r2SCAN gives TiLi₂ [No. 191] a ρ of 2.018 g/cm³, a mean nearest-neighbour (NN) spacing of 2.493 Å, a lattice constant a of 4.851 Å, a c of 2.493 Å and an avg. NN distance at the Li site (11 neighbors) of 2.889 Å. r2SCAN gives TaV₃P₂ [No. 107] a ρ of 8.183 g/cm³, a mean nearest-neighbour (NN) spacing of 2.472 Å, a lattice constant a of 3.511 Å, a c of 13.03 Å and an avg. NN distance at the Ta site (5 neighbors) of 2.529 Å. r2SCAN predicts that Li₅AgH₄At₂ [No. 21] has a ρ of 4.860 g/cm³, a mean nearest-neighbour (NN) spacing of 2.255 Å, a lattice constant a of 5.727 Å, a lattice parameter b of 11.78 Å, a c of 5.737 Å and an avg. NN distance at the Ag site (4 neighbors) of 2.047 Å. r2SCAN+D3(BJ) gives Ti₄Ta₄Se₃S [No. 107] a ρ of 9.187 g/cm³, a mean nearest-neighbour (NN) spacing of 2.597 Å, a lattice constant a of 4.706 Å, a c of 19.33 Å, a mean separation ⟨d⟩ between selenium and its 5 closest neighbors of 2.610 Å and a mean separation ⟨d⟩ between sulfur and its 5 closest neighbors of 2.506 Å. r2SCAN+D3(BJ) predicts that Te₄Sb₃AsSe₂ [No. 8] has a ρ of 6.169 g/cm³, a mean nearest-neighbour (NN) spacing of 2.890 Å, a lattice constant a of 20.25 Å, a lattice parameter b of 4.135 Å, a c of 7.177 Å and a lattice parameter β (conventional cell) of 96.79 deg. r2SCAN predicts that Ti₂HgI₃Br [No. 8] has a ρ of 5.379 g/cm³, a mean nearest-neighbour (NN) spacing of 2.876 Å, a lattice constant a of 19.51 Å, a lattice parameter b of 3.670 Å, a c of 6.545 Å and a lattice parameter β (conventional cell) of 94.29 deg. rVV10 gives ordered MgTe₀.₅S₀.₅ [No. 8] a ρ of 3.109 g/cm³, a mean nearest-neighbour (NN) spacing of 2.554 Å, a mean separation ⟨d⟩ between tellurium and its 4 closest neighbors of 2.837 Å and a mean separation ⟨d⟩ between sulfur and its 4 closest neighbors of 2.532 Å. HSE06 gives Be₂HgZnTe₄ [No. 25] a ρ of 6.133 g/cm³, a mean nearest-neighbour (NN) spacing of 2.539 Å, a lattice constant a of 4.203 Å, a lattice parameter b of 8.418 Å, a c of 6.079 Å and an avg. NN distance at the Be site (4 neighbors) of 2.485 Å. r2SCAN gives ordered Sn₀.₆₂₅Si₀.₃₇₅ [No. 8] a ρ of 4.838 g/cm³, a mean nearest-neighbour (NN) spacing of 2.625 Å, a lattice constant a of 14.42 Å, a lattice parameter b of 4.348 Å, a c of 7.536 Å and a lattice parameter β (conventional cell) of 100.0 deg. r2SCAN predicts that NbRu₂Ge [No. 225] has a ρ of 10.43 g/cm³, a mean nearest-neighbour (NN) spacing of 2.669 Å, a lattice constant a of 6.164 Å and an avg. NN distance at the Nb site (8 neighbors) of 2.669 Å. PBEsol predicts that Tb₂Mn₃CoSi₄ [No. 21] has a ρ of 7.334 g/cm³, a mean nearest-neighbour (NN) spacing of 2.434 Å, a lattice constant a of 5.465 Å, a lattice parameter b of 9.923 Å, a c of 5.461 Å and a mean separation ⟨d⟩ between manganese and its 4 closest neighbors of 2.308 Å. r2SCAN+D3(BJ) predicts that YLuAt6 [Amm2] has a ρ of 7.467 g/cm³, a mean nearest-neighbour (NN) spacing of 3.125 Å, a lattice constant a of 11.67 Å, a lattice parameter b of 4.065 Å, a c of 14.28 Å and a mean separation ⟨d⟩ between lutetium and its 6 closest neighbors of 3.109 Å. PBEsol predicts that YAgGa [No. 194] has a ρ of 7.225 g/cm³, a mean nearest-neighbour (NN) spacing of 2.784 Å, a lattice constant a of 4.522 Å, a c of 6.916 Å and an avg. NN distance at the Ga site (10 neighbors) of 3.008 Å. r2SCAN gives B2 VRu [No. 221] (+3% biaxial strain parallel to (110)) a ρ of 9.208 g/cm³, a mean nearest-neighbour (NN) spacing of 2.562 Å, a smallest first-neighbour distance of vanadium of 2.562 Å, a maximum first-shell V–neighbour separation r_max of 2.664 Å and a perpendicular strain ε⊥ along the (110) normal of -2.971 %. r2SCAN gives A15 Ta₃Au [No. 223] (-1% biaxial strain parallel to (001)) a ρ of 17.62 g/cm³, a mean nearest-neighbour (NN) spacing of 2.662 Å, a smallest first-neighbour distance of gold of 2.886 Å, a maximum first-shell Au–neighbour separation r_max of 2.919 Å and a perpendicular strain ε⊥ along the (001) normal of 0.585 %. PBEsol gives ordered Si₀.₂₅Ge₀.₇₅O₂ [No. 5] a ρ of 3.516 g/cm³, a mean nearest-neighbour (NN) spacing of 1.700 Å, a lattice constant a of 7.063 Å, a lattice parameter b of 7.056 Å, a c of 7.087 Å and a lattice parameter β (conventional cell) of 90.03 deg. r2SCAN predicts that Mo6RhNi [Pm-3] has a ρ of 10.35 g/cm³, a mean nearest-neighbour (NN) spacing of 2.504 Å, a lattice constant a of 4.909 Å and an avg. NN distance at the Rh site (12 neighbors) of 2.751 Å. HSE06 gives AlGa₃TiO₈ [No. 8] a ρ of 4.854 g/cm³, a mean nearest-neighbour (NN) spacing of 1.861 Å, a lattice constant a of 12.09 Å, a lattice parameter b of 2.994 Å, a c of 9.427 Å and a lattice parameter β (conventional cell) of 124.3 deg. HSE06 gives MgYInSiO₆ [No. 146] a ρ of 5.697 g/cm³, a mean nearest-neighbour (NN) spacing of 1.889 Å, a lattice constant a of 5.243 Å, a c of 12.94 Å, a mean separation ⟨d⟩ between yttrium and its 3 closest neighbors of 2.177 Å and a mean separation ⟨d⟩ between indium and its 3 closest neighbors of 2.134 Å. r2SCAN predicts that AgLaZnIn₂ [No. 119] has a ρ of 7.508 g/cm³, a mean nearest-neighbour (NN) spacing of 2.881 Å, a lattice constant a of 4.595 Å, a c of 11.35 Å and an avg. NN distance at the Ag site (4 neighbors) of 2.718 Å. r2SCAN predicts that YTiAg4 [Cmmm] has a ρ of 8.200 g/cm³, a mean nearest-neighbour (NN) spacing of 2.891 Å, a lattice constant a of 5.064 Å, a lattice parameter b of 9.051 Å, a c of 5.022 Å and an avg. NN distance at the Ti site (10 neighbors) of 2.952 Å. HSE06 predicts that CdBi₂Te₂Se₂ [No. 5] has a ρ of 6.989 g/cm³, a mean nearest-neighbour (NN) spacing of 2.806 Å, a lattice constant a of 8.702 Å, a lattice parameter b of 9.177 Å, a c of 7.087 Å and a lattice parameter β (conventional cell) of 127.6 deg. r2SCAN predicts that Lu2Ga2SiGe3O14 [C2/m] has a ρ of 7.308 g/cm³, a mean nearest-neighbour (NN) spacing of 1.880 Å, a lattice constant a of 11.57 Å, a lattice parameter b of 6.807 Å, a c of 6.696 Å and a lattice parameter β (conventional cell) of 124.2 deg. r2SCAN gives CaInAlCl2F4 [C2] a ρ of 2.959 g/cm³, a mean nearest-neighbour (NN) spacing of 2.103 Å, a lattice constant a of 6.027 Å, a lattice parameter b of 9.841 Å, a c of 6.246 Å and a lattice parameter β (conventional cell) of 95.03 deg. HSE06 predicts that BaSnN2 [I-42d] has a ρ of 6.400 g/cm³, a mean nearest-neighbour (NN) spacing of 2.239 Å, a lattice constant a of 6.087 Å, a c of 7.956 Å and an avg. NN distance at the Ba site (4 neighbors) of 2.739 Å. r2SCAN predicts that Zn₃InGaS₆ [No. 160] has a ρ of 4.209 g/cm³, a mean nearest-neighbour (NN) spacing of 2.342 Å, a lattice constant a of 3.821 Å, a c of 53.63 Å and an average S-site bond length (first coordination sphere) of 2.455 Å. r2SCAN predicts that LaZn2Sb [P4/mmm] has a ρ of 6.794 g/cm³, a mean nearest-neighbour (NN) spacing of 3.193 Å, a lattice constant a of 4.516 Å, a c of 4.692 Å and an avg. NN distance at the Zn site (12 neighbors) of 3.235 Å. HSE06 predicts that LiGaSeS [No. 24] has a ρ of 3.602 g/cm³, a mean nearest-neighbour (NN) spacing of 2.363 Å, a lattice constant a of 5.654 Å, a lattice parameter b of 5.783 Å, a c of 10.59 Å and a mean separation ⟨d⟩ between sulfur and its 4 closest neighbors of 2.374 Å. HSE06 predicts that Rb₂ZnH₄ [No. 139] has a ρ of 3.449 g/cm³, a mean nearest-neighbour (NN) spacing of 2.152 Å, a lattice constant a of 4.090 Å, a c of 13.84 Å and an average H-site bond length (first coordination sphere) of 1.959 Å. r2SCAN predicts that AuCuAsO4 [I-4] has a ρ of 7.245 g/cm³, a mean nearest-neighbour (NN) spacing of 1.837 Å, a lattice constant a of 5.706 Å, a c of 5.624 Å and an avg. NN distance at the Au site (4 neighbors) of 2.306 Å. HSE06 gives MgAgAsO₄ [No. 63] a ρ of 5.284 g/cm³, a mean nearest-neighbour (NN) spacing of 1.817 Å, a lattice constant a of 5.573 Å, a lattice parameter b of 8.959 Å, a c of 6.825 Å and an avg. NN distance at the Mg site (6 neighbors) of 2.181 Å. r2SCAN gives Ga₄AlSb₄As [No. 44] a ρ of 5.201 g/cm³, a mean nearest-neighbour (NN) spacing of 2.609 Å, a lattice constant a of 4.284 Å, a lattice parameter b of 4.285 Å, a c of 30.19 Å and an avg. NN distance at the Sb site (4 neighbors) of 2.645 Å.